SevenNet-0 (machine-learned potential) run on IrPdO4 (Cmmm), +0.75% biaxial strain in the (001) plane finished: volume = 11.3 Å³ per atom